Computed values

Task: estimate the r2SCAN+U+rVV10 result for CuSb2Xe2F16 in #14.
Answer: magnitude of the Cu spin magnetic moment with spin-orbit coupling 0.81 μB and total spin moment (SOC included) 1.00 μB per formula unit

Task: estimate the r2SCAN meta-GGA result for Sc4GaS3 in #139.
Answer: interband ε_2 averaged over 800–2500 nm 18

Q: What does r2SCAN meta-GGA give for CoZnSn in P21/m?
A: The magnetic moment is 0.42 μB/atom.

Task: estimate the r2SCAN+U result for Cs2ZnV3F12 in R-3m.
Answer: enthalpy of formation -3.11 eV atom⁻¹

Q: What does r2SCAN+U give for NaFe3O5 in Pnnm?
A: The V/N is 10.8 Å3/atom.

Q: What does r2SCAN meta-GGA give for Zr3Ni3Sb4 in I-43d?
A: The ΔE(VB1–VB2) is 0.00 eV.

Task: estimate the r2SCAN meta-GGA result for NaBaPt2Pb4 in #38.
Answer: unscreened Drude ħω_p 3.69 eV, lowest of the three principal unscreened plasma energies 3.50 eV, first (lowest) plasmon energy 11.76 eV, solar-weighted absorptance of an optically thick sample 45 %, daylight transmission at 10 nm thickness 27 % and width of the hyperbolic region 0.00 eV

Q: What does HSE06 hybrid DFT give for K2MgBr2Cl2 in #139?
A: The theoretical E_gap is 5.73 eV.